DFT results

At the r2SCAN+U level, Cr2CaBa2O6 (I4/mmm) (temp. 600 K) shows a median phonon group velocity (heat-carrying modes, minimum-κ direction) of 2.5 km/s and a median lifetime of heat-carrying phonons along the direction of lowest thermal conductivity of 7.9 ps.
According to r2SCAN+rVV10, ScPSe2S2 (P-1) (temp. 300 K) has a median phonon group velocity (heat-carrying modes, minimum-κ direction) of 1.1 km/s and a median lifetime of heat-carrying phonons along the direction of lowest thermal conductivity of 19 ps.